| compound | case | theory | remark | shortest Co–Si bond [Å] | Co-Si bond length (max) [Å] | length of the Co–Co bond to the adsorbate [Å] |
|---|---|---|---|---|---|---|
| CoSi2(111) (bare, Si-Co-Si termination) | surface Co atom (bonded to 7 Si, and to Co of the adsorbate; 0.7 Å below the adsorbate-free surface's top heavy atom) beside reacted Co(CO)3(NO) (split into C2CoNO3 (on Co and Si) and CO (on Co)), θ = 0.91 nm⁻² | r2SCAN+rVV10 | other products may be lower | 2.22 | 2.32 | 2.61 |